HSE06 gives Tc on Mg's site in MgO in Fm-3m (charge +1, spin 1, about D4h symmetry, nucleus: Mg with 6 O at 2.07 to 2.14 Å, 3.02 Å from the atom with the most spin, mean of 8 alike) (remark: the isotropic part lacks core polarization) a principal value of A(²⁵Mg) with the lowest magnitude of -0.35 MHz, a principal value of A(²⁵Mg) with the second-largest magnitude of -0.36 MHz and a ²⁵Mg principal hyperfine coupling constant of largest magnitude of -0.84 MHz.